First-principles data

Formula; Space group; System; Theory; Calculated energy gap [eV]
PdNb2Te5Se; Cm; -; HSE06; 0.0
NaSO2Br(010); P2_1/m; 5.5 Å slab; LDA; 1.8
wolframite-type InTaO4(001); -; 7.8 Å slab; HSEsol; 4.2
Ti2Ge(11-20); P6_3/mmc; 13.4 Å slab; LDA; 0.0
Mg2STe(11-20); R3m; 10.6 Å slab; HISS+SOC; 3.3
KZn4P3(11-20); R-3m; 8.0 Å slab; r2SCAN+rVV10; 1.4
Sr2Ag2NiO2Se2(100); I4/mmm; 4.0 Å slab; HISS; 0.0
FrCrSe2; -; (11-20) film, thickness ≈ 8 Å, indices referred to the ordered cell, Na substituted for the outermost Fr; HISS; 1.3